InGa6PN3Sb3 in No. 8 by PET-OMat-S (machine-learned potential) => Hill shear modulus 29.62 GPa, Hill-averaged Young's modulus 77.77 GPa, Γ-point frequency of the computational cell's topmost phonon branch 518.4 cm^-1, Poisson's ratio (Voigt–Reuss–Hill average) 0.313, longitudinal sound speed in the polycrystalline material 4.311 km/s, polycrystalline transverse sound velocity 2.250 km/s
HfV2B6 in No. 191 by SevenNet-l3i5 (machine-learned potential) => Hill shear modulus 147.4 GPa, Hill-averaged Young's modulus 375.6 GPa, stiffness matrix element C11 544.4 GPa, stiffness matrix element C12 205.9 GPa, stiffness matrix element C13 151.8 GPa, stiffness matrix element C33 417.9 GPa
ZrTa3W8 in No. 156 by PET-OMat-S (machine-learned potential) => Hill shear modulus 67.03 GPa, Hill-averaged Young's modulus 182.9 GPa, Γ-point frequency of the computational cell's topmost phonon branch 278.2 cm^-1, ΔE_mix vs. P63/mmc TaW2 and P63/mmc ZrW2 1.236 meV/atom, Poisson's ratio (Voigt–Reuss–Hill average) 0.364, longitudinal sound speed in the polycrystalline material 4.387 km/s
YScNb3C4 in No. 8 by PET-OMAD-S (machine-learned potential) => Hill shear modulus 110.7 GPa, Hill-averaged Young's modulus 273.7 GPa, Γ-point frequency of the computational cell's topmost phonon branch 656.6 cm^-1, ΔE_mix vs. C2/m Sc2Nb3C4 and C2/m Y2Nb3C4 8.988 meV/atom, Poisson's ratio (Voigt–Reuss–Hill average) 0.236, longitudinal sound speed in the polycrystalline material 7.074 km/s
TiVO4 in No. 29 by PBEsol => Hill shear modulus 86.24 GPa, Hill-averaged Young's modulus 227.4 GPa, largest local spin magnetic moment μ_spin 0.791 Bohr magnetons, Poisson's ratio (Voigt–Reuss–Hill average) 0.319
SrIrCoSi2 in No. 119 by SevenNet-0 (machine-learned potential) => Hill shear modulus 36.14 GPa, Hill-averaged Young's modulus 95.23 GPa, stiffness matrix element C11 159.3 GPa, stiffness matrix element C12 71.55 GPa, stiffness matrix element C13 64.12 GPa, stiffness matrix element C33 95.22 GPa
LiCu3AgZn4 in No. 44 by SevenNet-0 (machine-learned potential) => Hill shear modulus 12.98 GPa, Hill-averaged Young's modulus 36.87 GPa, Γ-point frequency of the computational cell's topmost phonon branch 314.3 cm^-1, ΔE_mix vs. I4/mmm LiAg4Zn4 and I4/mmm LiCu4Zn4 15.48 meV/atom, Poisson's ratio (Voigt–Reuss–Hill average) 0.420, longitudinal sound speed in the polycrystalline material 3.529 km/s
TiRu4Si3 in No. 47 by PBEsol => Hill shear modulus 117.3 GPa, Hill-averaged Young's modulus 307.0 GPa, Poisson's ratio (Voigt–Reuss–Hill average) 0.308, longitudinal sound speed in the polycrystalline material 6.955 km/s, polycrystalline transverse sound velocity 3.661 km/s, θD^el 522.1 K
HfV2WN2 in P4mm by MACE-MPA-0 (machine-learned potential) => Hill shear modulus 116.2 GPa, Hill-averaged Young's modulus 305.4 GPa, stiffness matrix element C11 472.9 GPa, stiffness matrix element C12 216.4 GPa, stiffness matrix element C13 178.4 GPa, stiffness matrix element C33 386.8 GPa
rock-salt PuS by MACE-MPA-0 (machine-learned potential) => Hill shear modulus 52.01 GPa, Hill-averaged Young's modulus 128.3 GPa, stiffness matrix element C11 206.7 GPa, stiffness matrix element C12 17.23 GPa, stiffness matrix element C44 33.99 GPa, Poisson's ratio (Voigt–Reuss–Hill average) 0.234
BaZn2AlGe in I4mm by MACE-MPA-0 (machine-learned potential) => Hill shear modulus 29.92 GPa, Hill-averaged Young's modulus 74.63 GPa, stiffness matrix element C11 85.82 GPa, stiffness matrix element C12 21.76 GPa, stiffness matrix element C13 37.70 GPa, stiffness matrix element C33 76.80 GPa
GaSeS in P1 by PBEsol => Hill shear modulus 18.22 GPa, Hill-averaged Young's modulus 44.56 GPa, Poisson's ratio (Voigt–Reuss–Hill average) 0.223
Ca3Mg2Ga in Cmmm by PET-OMat-S (machine-learned potential) => Hill shear modulus 16.27 GPa, Hill-averaged Young's modulus 40.84 GPa, Poisson's ratio (Voigt–Reuss–Hill average) 0.255, longitudinal sound speed in the polycrystalline material 4.639 km/s, polycrystalline transverse sound velocity 2.660 km/s, θD^el 287.3 K
tetragonal LaVO4 by HSE06 => Hill shear modulus 37.20 GPa, Hill-averaged Young's modulus 100.9 GPa, stiffness matrix element C11 197.8 GPa, stiffness matrix element C12 38.64 GPa, stiffness matrix element C13 80.17 GPa, stiffness matrix element C33 301.4 GPa
ordered CuAl0.5Ga0.5O2 in No. 44 by SevenNet-l3i5 (machine-learned potential) => Hill shear modulus 62.34 GPa, Hill-averaged Young's modulus 165.4 GPa, Γ-point frequency of the computational cell's topmost phonon branch 737.5 cm^-1, ΔE_mix vs. P63/mmc CuAlO2 and P63/mmc CuGaO2 5.501 meV/atom, Poisson's ratio (Voigt–Reuss–Hill average) 0.327, longitudinal sound speed in the polycrystalline material 6.605 km/s
ordered CuNiZn2Si0.5Ge0.5 in No. 10 by MACE-MPA-0 (machine-learned potential) => Hill shear modulus 45.77 GPa, Hill-averaged Young's modulus 120.8 GPa, Γ-point frequency of the computational cell's topmost phonon branch 330.8 cm^-1, ΔE_mix vs. P2/m CuNiZn2Ge and P2/m CuNiZn2Si -3.837 meV/atom, Poisson's ratio (Voigt–Reuss–Hill average) 0.319, longitudinal sound speed in the polycrystalline material 4.927 km/s